Q: What does PET-OMat-S (machine-learned potential) give for FeTi₂Si₂ (P4/mbm, no. 127)?
A: The elastic constant C44 is 130.6 GPa, the Poisson's ratio (Hill average) is 0.255, the longitudinal speed of sound in a polycrystal is 7.367 km/s, the transverse speed of sound in a polycrystal is 4.228 km/s and the elastic Debye temperature is 580.5 K.

Task: estimate the SevenNet-0 (machine-learned potential) result for hafnium germanate (I4̄m2, no. 119).
Answer: elastic constant C44 47.81 GPa, Poisson's ratio (Hill average) 0.356, longitudinal speed of sound in a polycrystal 5.910 km/s, transverse speed of sound in a polycrystal 2.795 km/s and elastic Debye temperature 401.7 K

Q: What does SevenNet-l3i5 (machine-learned potential) give for MoMn2Al5 (I4/mmm)?
A: The elastic constant C44 is 59.13 GPa, the Poisson's ratio (Hill average) is 0.359, the longitudinal speed of sound in a polycrystal is 6.296 km/s, the transverse speed of sound in a polycrystal is 2.956 km/s and the elastic Debye temperature is 411.6 K.

Task: estimate the PET-OMat-S (machine-learned potential) result for Mg₃HgAu₂ (P4/mmm, no. 123).
Answer: elastic constant C44 35.20 GPa, Poisson's ratio (Hill average) 0.347, longitudinal speed of sound in a polycrystal 2.992 km/s, transverse speed of sound in a polycrystal 1.450 km/s and elastic Debye temperature 181.4 K

Task: estimate the PET-OMat-S (machine-learned potential) result for CrAl₄ (I4/m, no. 87).
Answer: elastic constant C44 79.13 GPa, Poisson's ratio (Hill average) 0.290, longitudinal speed of sound in a polycrystal 6.711 km/s, transverse speed of sound in a polycrystal 3.646 km/s and elastic Debye temperature 495.5 K

Task: estimate the PET-MAD-S 1.6 (machine-learned potential) result for LaCdIn (P6₃mc, no. 186).
Answer: elastic constant C44 38.89 GPa, Poisson's ratio (Hill average) 0.265, longitudinal speed of sound in a polycrystal 3.761 km/s, transverse speed of sound in a polycrystal 2.126 km/s and elastic Debye temperature 233.1 K

Task: estimate the PET-OMat-S (machine-learned potential) result for W4Ru5Al (P4/mmm).
Answer: elastic constant C44 150.1 GPa, Poisson's ratio (Hill average) 0.322, longitudinal speed of sound in a polycrystal 5.420 km/s, transverse speed of sound in a polycrystal 2.777 km/s and elastic Debye temperature 377.8 K

Q: What does PET-OMat-S (machine-learned potential) give for Nb₂CrRh (P4/mmm, no. 123)?
A: The elastic constant C44 is 49.19 GPa, the Poisson's ratio (Hill average) is 0.384, the longitudinal speed of sound in a polycrystal is 5.500 km/s, the transverse speed of sound in a polycrystal is 2.384 km/s and the elastic Debye temperature is 321.0 K.

Task: estimate the EAM (force field) result for CoPt₅ (P4/mmm, no. 123).
Answer: elastic constant C44 86.25 GPa, Poisson's ratio (Hill average) 0.383, longitudinal speed of sound in a polycrystal 4.241 km/s, transverse speed of sound in a polycrystal 1.844 km/s and elastic Debye temperature 255.3 K

Q: What does vdW-DF2 give for CdHg4Te5 (I-4)?
A: The elastic constant C44 is 13.82 GPa, the Poisson's ratio (Hill average) is 0.343, the longitudinal speed of sound in a polycrystal is 2.480 km/s, the transverse speed of sound in a polycrystal is 1.213 km/s and the elastic Debye temperature is 117.9 K.

Q: What does MACE-MPA-0 (machine-learned potential) give for Sr₃Ga₃Ge₂TaO₁₄ (P321, no. 150)?
A: The elastic constant C44 is 44.51 GPa, the Poisson's ratio (Hill average) is 0.296, the longitudinal speed of sound in a polycrystal is 5.168 km/s, the transverse speed of sound in a polycrystal is 2.780 km/s and the elastic Debye temperature is 382.1 K.

Q: What does PET-OMat-S (machine-learned potential) give for CrPd₂Rh (P4/mmm, no. 123)?
A: The elastic constant C44 is 118.7 GPa, the Poisson's ratio (Hill average) is 0.264, the longitudinal speed of sound in a polycrystal is 5.115 km/s, the transverse speed of sound in a polycrystal is 2.895 km/s and the elastic Debye temperature is 394.5 K.